Simulation summary

With r2SCAN meta-GGA, we obtain for monoclinic ZnAuNiLa2 (space group P21/m) a 400–700 nm absorption cross section per volume of a sphere in water in the small-particle limit of 19 μm²/μm³ and a 700–1350 nm absorption cross section per volume of a sphere in water in the small-particle limit of 5.6 μm²/μm³.